Simulation summary

| crystal | system | functional | remark | ⁶⁷Zn C_Q [MHz] |
|---|---|---|---|---|
| a-GaZnO (Ga:Zn = 1:1) | Zn atom (bonded to 5 O at 1.96 to 2.21 Å), undefected host, quenched structure no. 8 | LAK on r2SCAN geometries | such values missed their lab check; a learned potential made the glass | -24.3 |